Simulation summary

* orthorhombic Mg2TiSiN4 [No. 31], biaxially strained by +1.5% in the (001) plane: DD-RSH-CAM computed band gap Eg 4.6 eV